First-principles data

compound; system; method; remark; CQ(²³Na) [MHz]; Voronoi spin population of the atom [electrons]
antiferrodistortive TiSrO3; Na–Na defect pair (Na_Sr–Na_Sr), charge -1, spin 1/2, about C1 symmetry, nucleus: Na with 8 O at 2.54 to 2.85 Å, part of the defect, 2.83 Å from the atom with the most spin; r2SCAN on HSE06 geometries; "this charge is never the stable one; some of the distortion may be the host's own"; 0.53; -0.001